Ca2Mn2O2SSe (space group P1) by HSE06 -> lattice constant a 5.883 Å, unit-cell parameter b 7.062 Å, c 7.651 Å
Ca2Al2Se5 (space group P-3m1), Zn substituting for Al, 1 in 8 by LDA (remark: doubtful: it includes the strain energy of another functional's geometry) -> substitutional energy 1.36 eV
Ti$_{2}$Se$_{3}$ (space group R$\bar{3}$c) by r²SCAN+SOC (remark: doubtful: it includes the strain energy of another functional's geometry) -> E$_{form}$ -1.31 eV per atom
Ta2Mo3 (space group I4/mmm), neutral Mo vacancy (14-fold site), 25-atom cell, Mo-rich by SOGGA (remark: doubtful: it includes the strain energy of another functional's geometry) -> defect formation enthalpy ΔH$_{f}$ 4.46 eV
LaCoZn (space group P-62m), (10-10) surface, 18.2 Å film by SevenNet-l3i5 (machine-learned potential) -> γ$_{surf}$ 0.82 J/m²
Sr2HgGe (space group Fm-3m), (110) surface, 13.6 Å film by r2SCAN -> workfunction 2.98 eV
Sc$_{2}$C$_{3}$N$_{6}$ (space group R$\bar{3}$c), Ti on the Sc site (Ti$_{Sc}$), sublattice concentration 1/8 by TASK -> net magnetic moment of the simulation cell (spin only) 1.002 μ_B, largest atomic spin magnetic moment 0.941 μ_B
GaAl$_{7}$P$_{7}$As (space group Cm), Ge on the Al site (Ge$_{Al}$) (site 1 of 7), sublattice concentration 1/14 by r²SCAN+SOC -> substitutional energy 2.20 eV
Hf$_{7}$C$_{2}$N$_{5}$ (space group I4/mmm) by rMS-RPBEl (remark: doubtful: it includes the strain energy of another functional's geometry) -> E$_{form}$ -1.49 eV per atom
YRhZn, (10$\bar{1}$0)-oriented film, roughly 12 angstroms thick, using the ordered phase's crystallographic axes, outermost rhodium atoms replaced by palladium by BEEF-vdW (remark: doubtful) -> mean density of states in a window of roughly ±0.2 eV centred on E$_{F}$ 0.513 states/eV per atom
Ag$_{3}$Cu$_{2}$Al (space group P3m1) by GAM -> mean density of states in a window of roughly ±0.4 eV centred on E$_{F}$ 0.279 states/eV per atom
B$_{5}$P$_{2}$As$_{2}$Sb (space group Imm2), Hg on the B site (Hg$_{B}$) (next to 2 As and 2 Sb), sublattice concentration 1/25 by HSE06 (remark: doubtful) -> net magnetic moment of the simulation cell (spin only) 0.000 μ_B, largest atomic spin magnetic moment 0.000 μ_B
Ca$_{2}$Pt$_{4}$Al$_{3}$Si (space group P$\bar{4}$m2) by WC -> mean density of states in a window of roughly ±0.4 eV centred on E$_{F}$ 0.480 states/eV per atom
BaMg$_{2}$As$_{2}$ (space group I4/mmm), (100) facet, film 4.3 angstroms in thickness by PBEsol -> VBM depth below vacuum 3.70 eV
HfVSe$_{4}$ (space group P2$_{1}$/m), atomically thin sheet, 2-layer by PBEsol+DMFT -> largest persistent d-electron local moment in the paramagnet 0.990 μ_B, largest equal-time local magnetic moment of any d shell 2.002 μ_B, quasiparticle mass enhancement 1.827
TiNi5Cu2 (space group I4/mmm), neutral Cu vacancy, 32-atom cell, from the pure elements by PET-OMat-S (machine-learned potential) -> defect formation enthalpy ΔH$_{f}$ 1.50 eV
Hf$_{4}$ZrSe$_{10}$ (space group C2/m), neutral Hf-site vacancy (V$_{Hf}$) (site 2 of 2), 45-atom supercell by MS1 (remark: doubtful: the moment doesn't fit the electron count, so bands are partly filled on this k-mesh) -> net magnetic moment of the simulation cell (spin only) 1.035 μ_B, largest atomic spin magnetic moment 0.190 μ_B
Cr3WMo2C6 (space group P3m1) by r2SCAN -> mean density of states in a window of roughly ±0.4 eV centred on E$_{F}$ 0.285 states/eV per atom
Ti8GaC4 (space group C2/m), Ta substituting for Ti (site 2 of 2), 1 in 16 by PBEsol (remark: doubtful: it relaxed to a cell whose proportions differ from the given one's by over 8%) -> mean density of states in a window of roughly ±0.4 eV centred on E$_{F}$ 0.581 states/eV per atom
Rh$_{4}$CoNi$_{5}$ (space group C2/m), (100) facet, film 19.1 angstroms in thickness by HSE06 -> calculated band gap 0.00 eV
Ba$_{3}$Ge$_{4}$ (space group Immm), (010) facet, film 12.4 angstroms in thickness by r²SCAN+SOC -> workfunction 3.29 eV
Ge$_{3}$Te$_{4}$ (space group C2/m) by PBEsol -> E$_{form}$ -0.04 eV per atom
CaAuInGa (space group Cmc21), (010) surface, 10.5 Å film by r2SCAN -> workfunction 3.21 eV
CsLiCl$_{2}$ (space group P4/nmm) by LDA (remark: doubtful: it includes the strain energy of another functional's geometry) -> E$_{form}$ -2.09 eV per atom